Simulation summary

With r2SCAN ΔSCF on r2SCAN+rVV10 geometries, we obtain for a surface Ta atom (bonded to 5 N, and to Cl of the adsorbate; 0.7 Å below the adsorbate-free surface's top heavy atom) beside reacted MoOCl4 (split into Cl4Mo (on N and Ta) and O (on Ta)) on distorted form of the adsorbate-free c-TaN(100) surface (surface coverage 0.65 nm⁻²) (remark: its lab check passed, but had no case like this; the thin slab distorts; the surface is metastable, as it has a lower form; the slab is probably too thin, so it may be 0.4 eV off; other products may be lower) a core-level Ta 4f7/2 binding-energy shift (relative to the substrate's own line) of 0.00 eV, an initial-state part of the Ta 4f7/2 shift (relative to the substrate's own line) of -0.13 eV and a final-state (screening) part of the Ta 4f7/2 shift (relative to the substrate's own line) of 0.13 eV.